DFT results

N4TiW2Zr (I-4m2), on the lattice of ZrTiNb2N4; revPBE; D(E) averaged from about 0.2 eV below to about 0.2 eV above EF 0.567 states/eV per atom
AuGeSc (P6_3mc), +1% biaxial strain in the (0001) plane; DFT (PBE) (remark: doubtful); D(E) averaged from about 0.2 eV below to about 0.2 eV above EF 0.186 states/eV per atom
fluorite-type In2Pt; WC; D(E) averaged from about 0.2 eV below to about 0.2 eV above EF 0.379 states/eV per atom; average Fermi velocity 11.31 10⁵ m/s
CoO2Pt delafossite, +4.5% biaxial strain in the (0001) plane, other dimensions held; DFT (PBE); D(E) averaged from about 0.2 eV below to about 0.2 eV above EF 0.176 states/eV per atom; average Fermi velocity 5.906 10⁵ m/s
CrB-type BNi, -2.4% biaxial strain in the (100) plane; AM05; D(E) averaged from about 0.2 eV below to about 0.2 eV above EF 0.289 states/eV per atom; average Fermi velocity 4.390 10⁵ m/s; strain energy 11.44 meV per atom; mean biaxial stress (tension positive) -10.39 GPa
C2Y (P6/mmm); DFT (PBEsol); D(E) averaged from about 0.2 eV below to about 0.2 eV above EF 0.410 states/eV per atom; average Fermi velocity 6.331 10⁵ m/s; Hill-averaged shear modulus GH 113.7 GPa; Young's modulus E in the Hill approximation 289.4 GPa; elastic stiffness coefficient c11 294.5 GPa; elastic stiffness coefficient c12 145.7 GPa
ordered GaP0.5As0.5 (R-3m); DFT (PBE); D(E) averaged from about 0.2 eV below to about 0.2 eV above EF 0.459 states/eV per atom; average Fermi velocity 8.191 10⁵ m/s
Ga3Ni2 (P-3m1), +2% biaxial strain in the (0001) plane, other dimensions held; DFT (PBE); D(E) averaged from about 0.2 eV below to about 0.2 eV above EF 0.298 states/eV per atom